| Compound | Symmetry | Theory | aa component of the lattice thermal conductivity tensor at 300 K (BTE with r2SCAN force constants) [W/m·K] | r2SCAN lattice thermal conductivity κ$_L$ in the b direction at 300 K from the phonon Boltzmann equation [W/m·K] | Lattice thermal conductivity κ$_L$ in the c direction at 300 K from the phonon BTE with the r2SCAN functional [W/m·K] | r2SCAN BTE mean free path Λ$_{50}$ at 50% thermal conductivity accumulation at 300 K [nm] | Average lattice thermal conductivity κ$_L$ at 300 K without isotope scattering (Boltzmann transport equation, r2SCAN) [W/m·K] | Four-phonon contribution to the total scattering rate of heat-carrying phonons at 300 K (BTE, r2SCAN) [%] |
|---|---|---|---|---|---|---|---|---|
| orthorhombic NaLuMg$_6$S$_8$ | Immm | DFT (r2SCAN) | 4.65 | 4.56 | 4.24 | 24.8 | 4.54 | 11.8 |